Computed values

A-lanthanum sesquioxide, F$_{O}$–Ge$_{La}$ center, charge +1, spin 1/2, on the O site with 6 La at a mean 2.73 Å, about Cs symmetry, nucleus: La with 7 O at 2.34 to 2.69 Å, 3.47 Å from the atom with the most spin, mean of 2 alike by PBEsol on HSE06 geometries (remark: this charge is never the stable one; the isotropic part lacks core polarization) => isotropic hyperfine constant a$_{iso}$ of ¹³⁹La 21.0 MHz, anisotropic ¹³⁹La hyperfine coupling constant b (A∥ = a + 2b) 0.83 MHz